r²SCAN+rVV10 run on a free-standing (100) film of 6 cation layers cut from monoclinic (P21/c) HfO2, at -3% biaxial strain, bare (remark: not checked against measurements) finished: distance between cation planes 1 and 2, counting inward from the surface (average of top and bottom faces) = 2.277 Å, distance between cation planes 2 and 3, counting inward from the surface (average of top and bottom faces) = 2.821 Å, distance between cation planes 3 and 4, counting inward from the surface (average of top and bottom faces) = 2.309 Å
r²SCAN+rVV10 run on freestanding Hf₀.₅Zr₀.₅O₂ membrane with (100) faces and 5 cation layers, derived from the polar oIII polymorph (Pca2_1), spontaneous polarization along c, Hf/Zr/Hf/Zr plane sequence, bare slab (remark: not checked against measurements) finished: cation interlayer distance d_1,2, counted from the positive polar face = 2.656 Å, cation interlayer distance d_2,3, counted from the positive polar face = 2.654 Å, cation interlayer distance d_3,4, counted from the positive polar face = 2.655 Å, cation interlayer distance d_4,5, counted from the positive polar face = 2.666 Å
r²SCAN+rVV10 run on freestanding ZrO₂ membrane with (011) faces and 16 cation layers, derived from the polar oIII polymorph (Pca2_1), polar axis: c, adsorbates: none, face labels: as-cut polarization (remark: not checked against measurements; the film left that phase as it relaxed, and what it became depends on the search) finished: cation interlayer distance d_1,2, counted from the positive polar face = 1.141 Å, cation interlayer distance d_2,3, counted from the positive polar face = 2.489 Å, cation interlayer distance d_3,4, counted from the positive polar face = 1.314 Å, cation interlayer distance d_4,5, counted from the positive polar face = 2.334 Å, cation interlayer distance d_5,6, counted from the positive polar face = 1.388 Å, cation interlayer distance d_6,7, counted from the positive polar face = 2.269 Å